Calculated properties

[r²SCAN] monoclinic TaNb3In in C2/m, #12: computed band gap = 0.00 eV